Calculated properties

According to binary-encounter-Bethe (BEB) theory on G0W0 levels//ωB97X-D3(BJ), gaseous WHF4 (name: tetrafluorohydridotungsten) (remark: not checked against measurements) has a 10 eV total electron ionisation (EI) cross-section of 0.0271 Å², a 12 eV total electron ionisation (EI) cross-section of 0.120 Å², a 15 eV total electron ionisation (EI) cross-section of 0.303 Å², a 20 eV total electron ionisation (EI) cross-section of 1.74 Å², a 30 eV total electron ionisation (EI) cross-section of 4.64 Å² and a 50 eV total electron ionisation (EI) cross-section of 7.59 Å².
At the binary-encounter-Bethe (BEB) theory on Hartree-Fock orbitals with an ωB97M-V threshold level, gaseous GaCl2(NiPr2) (name: dichloro(diisopropylamido)gallium) (remark: not checked against measurements) shows a 10 eV total electron ionisation (EI) cross-section of 0.248 Å², a 12 eV total electron ionisation (EI) cross-section of 0.568 Å², a 15 eV total electron ionisation (EI) cross-section of 2.53 Å², a 20 eV total electron ionisation (EI) cross-section of 8.27 Å², a 30 eV total electron ionisation (EI) cross-section of 16.8 Å² and a 50 eV total electron ionisation (EI) cross-section of 24.1 Å².
According to binary-encounter-Bethe (BEB) theory on G0W0 levels//ωB97X-D3(BJ), gaseous In(hfac) (name: (hexafluoroacetylacetonato)indium) (remark: not checked against measurements) has a 10 eV total electron ionisation (EI) cross-section of 0.0464 Å², a 12 eV total electron ionisation (EI) cross-section of 0.641 Å², a 15 eV total electron ionisation (EI) cross-section of 1.76 Å², a 20 eV total electron ionisation (EI) cross-section of 4.92 Å², a 30 eV total electron ionisation (EI) cross-section of 11.4 Å² and a 50 eV total electron ionisation (EI) cross-section of 18.5 Å².
At the binary-encounter-Bethe (BEB) theory on G0W0 levels//ωB97X-D3(BJ) level, gaseous MoClBr3 (name: tribromochloromolybdenum) (remark: not checked against measurements) shows a 10 eV total electron ionisation (EI) cross-section of 0.160 Å², a 12 eV total electron ionisation (EI) cross-section of 0.872 Å², a 15 eV total electron ionisation (EI) cross-section of 4.30 Å², a 20 eV total electron ionisation (EI) cross-section of 9.76 Å², a 30 eV total electron ionisation (EI) cross-section of 16.2 Å² and a 50 eV total electron ionisation (EI) cross-section of 20.5 Å².
At the binary-encounter-Bethe (BEB) theory on G0W0 levels//ωB97X-D3(BJ) level, gaseous CoCl2(py) (name: dichloro(pyridine)cobalt) (remark: not checked against measurements) shows a 10 eV total electron ionisation (EI) cross-section of 0.00861 Å², a 12 eV total electron ionisation (EI) cross-section of 0.836 Å², a 15 eV total electron ionisation (EI) cross-section of 3.32 Å², a 20 eV total electron ionisation (EI) cross-section of 7.80 Å², a 30 eV total electron ionisation (EI) cross-section of 14.6 Å² and a 50 eV total electron ionisation (EI) cross-section of 20.7 Å².
According to binary-encounter-Bethe (BEB) theory on Hartree-Fock orbitals with an ωB97M-V threshold, gaseous Sb(SiMe3)Cl2 (name: dichloro(trimethylsilyl)antimony) (remark: not checked against measurements) has a 10 eV total electron ionisation (EI) cross-section of 0.402 Å², a 12 eV total electron ionisation (EI) cross-section of 0.992 Å², a 15 eV total electron ionisation (EI) cross-section of 3.37 Å², a 20 eV total electron ionisation (EI) cross-section of 8.76 Å², a 30 eV total electron ionisation (EI) cross-section of 16.0 Å² and a 50 eV total electron ionisation (EI) cross-section of 21.4 Å².
According to binary-encounter-Bethe (BEB) theory on Hartree-Fock orbitals with an ωB97M-V threshold, gaseous VCl3I (name: trichloroiodovanadium) (remark: not checked against measurements; its ionization threshold is unsure) has a 10 eV total electron ionisation (EI) cross-section of 0.0166 Å², a 12 eV total electron ionisation (EI) cross-section of 0.400 Å² and a 15 eV total electron ionisation (EI) cross-section of 2.12 Å².
According to binary-encounter-Bethe (BEB) theory on G0W0 levels//ωB97X-D3(BJ), gaseous Sc(SMe)3 (name: tris(methanethiolato)scandium) (remark: not checked against measurements) has a 10 eV total electron ionisation (EI) cross-section of 0.650 Å², a 12 eV total electron ionisation (EI) cross-section of 2.85 Å², a 15 eV total electron ionisation (EI) cross-section of 6.39 Å², a 20 eV total electron ionisation (EI) cross-section of 12.4 Å², a 30 eV total electron ionisation (EI) cross-section of 20.2 Å² and a 50 eV total electron ionisation (EI) cross-section of 25.4 Å².